Simulation summary

crystal & case & method & forming Si–Cl bond length [Å] & Si–Cl Mayer bond order (forming bond) \\
\hline
gas-phase ligand-exchange TS for MoHCl$_4$ + SiH$_4$ → MoH$_2$Cl$_3$ + SiH$_3$Cl & doublet path & ωB97X-V & 2.52 & 0.44 \\